Computed values

Task: estimate the HISS result for BaIrO<sub>2</sub> [Cmcm, #63].
Answer: DOS near E<sub>F</sub> (about ±0.4 eV) 0.263 states/eV per atom

Task: estimate the r²SCAN result for Nb at the Zr position (Nb<sub>Zr</sub>) in Zr<sub>2</sub>MoFe<sub>3</sub> [R-3m, #166] (1/12 substitution).
Answer: DOS near E<sub>F</sub> (about ±0.4 eV) 0.720 states/eV per atom, near-E<sub>F</sub> spin polarization 0.83 %, net magnetic moment of the simulation cell (spin only) 0.398 μB and maximum site-projected spin moment 2.532 μB

Task: estimate the r²SCAN result for Hg substituting for Ga (11-fold site) in Co2Ga3 [P-3m1] (5.56% Hg).
Answer: DOS near E<sub>F</sub> (about ±0.4 eV) 0.779 states/eV per atom

Q: What does DFT-LDA give for a neutral Au-on-Sn antisite (8-fold site) in Ca3Au8Sn3 [P-1] (28-atom cell)?
A: The DOS near E<sub>F</sub> (about ±0.4 eV) is 0.379 states/eV per atom.

Task: estimate the AM05 result for Nb<sub>6</sub>CuAsP [P-6, #174].
Answer: DOS near E<sub>F</sub> (about ±0.4 eV) 0.768 states/eV per atom

Q: What does HSE give for W<sub>2</sub>Mo<sub>13</sub> [P-1, #2]?
A: The DOS near E<sub>F</sub> (about ±0.4 eV) is 0.446 states/eV per atom.

Q: What does DFT-LDA give for BaMg<sub>6</sub>Ag<sub>2</sub> [P4/mmm, #123]?
A: The DOS near E<sub>F</sub> (about ±0.4 eV) is 0.495 states/eV per atom.

Task: estimate the HISS result for Ca2Pd3AuGa4 [P-4m2].
Answer: DOS near E<sub>F</sub> (about ±0.4 eV) 0.415 states/eV per atom